## ScZrTiNbC$_{4}$ (space group Imma)
HSE12s+SOC results
remark: doubtful: it includes the strain energy of another functional's geometry
mixing energy relative to ScZr$_{2}$NbC$_{4}$ and ScTi$_{2}$NbC$_{4}$ in the Imma structure: 46.76 meV per atom